Computed values

Crystal & Symmetry & Case & Functional & Remark & Surface energy [J/m2] \\
\hline
orthorhombic ordered In$_{0.2}$Al$_{0.8}$Sb & Imm2, no. 44 & (1 0 0) surface plane, 8.9 Å film & DFT (PBE) & - & 0.50 \\
lautite (AsCuS) & - & (1 0 0) surface plane, 5.6 Å film & r2SCAN meta-GGA & doubtful: it includes the strain energy of another functional's geometry & 0.47 \\
tetragonal ordered AlP$_{0.4}$As$_{0.6}$ & I$\bar{4}$m2, no. 119 & (1 0 0) surface plane, 5.9 Å film & r²SCAN+rVV10 & doubtful: it includes the strain energy of another functional's geometry & 1.10 \\
trigonal ordered Hg$_{0.5}$Zn$_{0.5}$Te & P3m1, no. 156 & (11$\bar{2}$0) surface plane, 9.0 Å film & SevenNet-l3i5 (machine-learned potential) & - & 0.08 \\